{"compound": "amorphous SiO2 with 4.1 OH per nm²", "system": "reaction O-H* + Hf(NMe2)4 → O-Hf(NMe2)3* + HNMe2 (Hf(NMe2)4 = tetrakis(dimethylamido)hafnium) at a full inhibitor layer of butylphosphonic acid (bound by BuPO3H2 + OH* → PC4H10O3* + H2O; 3.4 per nm²), less one molecule per cell,, 1.45 nm² cell", "method": "r2SCAN+rVV10", "remark": "not checked against measurements; one patch of a glass that a learned potential made; the slab has a lower form", "ΔE, separated reactants → adsorbed products [eV]": -1.18}